DFT results

Calculations on Sc3Pt4Al7 in C2/m, #12 with DFT-r2SCAN yield an atomic volume of 17.0 Å3/atom. Calculations on Ag3TeS4 in I-42m, #121 with r²SCAN+rVV10 yield an atomic volume of 24.2 Å3/atom. Calculations on BaPd2Ag10 in Fmmm with DFT-r2SCAN yield an atomic volume of 19.2 Å3/atom. With DFT-r2SCAN, we obtain for Ca6AgGa5 in Cmmm, #65 an atomic volume of 24.4 Å3/atom.